Within r²SCAN+rVV10, the reaction N-GaMe2* + NH3 + NH3 → N-GaMe(NH2)* + CH4 + NH3 (co-reactant's ligand exchange; following N-H* + GaMe3 → N-GaMe2* + CH4; the grafted Ga is bonded to one N and one NH2 of the surface) on GaN(10$\bar{1}$0) passivated with one NH$_{2}$ group per top-layer Ga and one H atom per top-layer N (0.99 nm² cell) is found to have a Ga–N interatomic distance for the new bond in the product structure of 1.85 angstrom.